{"formula": "Cr-segregated Ru(0001)/α-quartz SiO2(0001) coincidence interface, O-terminated", "case": "0.82 nm² of interface per solute atom, surface cell ratio 13:4, relative rotation 13.9°, residual SiO2 strain -0.9% / -0.9%", "xc": "RPBE", "remark": "not checked against measurements; an idealized interface, with no sites tried inside the SiO2", "energy change on moving the solute from a substitutional site in bulk Ru to the most stable segregation site [eV]": -1.01}
{"formula": "Cl solute at the Ru(0001)∥BLG coincidence-lattice interface", "case": "most stable interstitial site, one solute atom per 0.82 nm², matched at 13:16 surface cells, rotated by 13.9°, graphene strained by -1% and -1%", "xc": "r²SCAN+rVV10", "remark": "not checked against measurements; an idealized interface, with no sites tried inside the graphene", "segregation energy ΔE_seg from a bulk Ru substitutional site (negative if bound) [eV]": -1.13}
{"formula": "hcp Ru (21-31) twin boundary, F segregant", "case": "minimum-energy interstitial configuration, one solute per 0.93 nm²", "xc": "r2SCAN", "remark": "this method missed its lab check", "segregation energy ΔE_seg from a bulk Ru substitutional site (negative if bound) [eV]": -1.91}
{"formula": "Pd at the coincidence interface of Ru(0001) with Ti-terminated TiN(111)", "case": "one solute atom per 1.01 nm², matched at 16:13 surface cells, rotated by 13.9°, TiN strained by 0.3% and 0.3%", "xc": "r2SCAN", "remark": "not checked against measurements; an idealized interface, with no sites tried inside the TiN", "energy change on moving the solute from a substitutional site in bulk Ru to the most stable segregation site [eV]": -0.61}
{"formula": "V at the coincidence-site-lattice interface Ru(0001)/β-Si3N4(0001)", "case": "1.58 nm² of interface per solute atom, surface cell ratio 25:3, relative rotation 30°, residual Si3N4 strain 2.6% / 2.6%", "xc": "r2SCAN", "remark": "not checked against measurements; an idealized interface, with no sites tried inside the Si3N4", "energy change on moving the solute from a substitutional site in bulk Ru to the most stable segregation site [eV]": -0.62}